Calculated properties

[DFT (r2SCAN)] Y6RuPd5 (space group Cmmm): nearest-neighbour bond length d(Y–Ru) = 2.96 Å, nearest-neighbour bond length d(Y–Pd) = 2.99 Å
[DFT (r2SCAN)] Y2MgZn6 (space group P-3m1): V_zz at the Y nucleus = 0.49 ×10²¹ V/m², yttrium electric field gradient (EFG) asymmetry parameter = 0.00, V_zz at the Mg nucleus = 0.59 ×10²¹ V/m², magnesium electric field gradient (EFG) asymmetry parameter = 0.00, unsigned quadrupole coupling constant (QCC) of Mg = 2.85 MHz, Mg NQR frequency ν_NQR (highest line) = 0.854 MHz
[DFT (r2SCAN)] ZrIrSi (space group P-62m): interband ε_2 at 0.5 eV = 17, interband ε_2 at 0.75 eV = 36, interband ε_2 at 1 eV = 25, interband ε_2 at 1.25 eV = 20, interband ε_2 at 1.5 eV = 19, interband ε_2 at 2 eV = 21
[DFT (r2SCAN)] NaAlP2O7 (space group P21/c): nearest-neighbour bond length d(P–O) = 1.50 Å, nearest-neighbour bond length d(Al–O) = 1.85 Å, nearest-neighbour bond length d(Na–O) = 2.35 Å
[DFT (r2SCAN)] ScAgGe (space group P-62m): E_f = -0.60 eV per atom
[r2SCAN+rVV10] C10H18CoN2O8 (space group P21/c): 46 component of the elastic stiffness tensor in Voigt notation = 0.4 GPa
[DFT (r2SCAN)] CuAg8In2 (space group C2/m): ε′(633 nm) = -16, ε″(633 nm) = 9.1
[DFT (r2SCAN)] Hf2Ru3Sb2 (space group R3m): B_0 = 188 GPa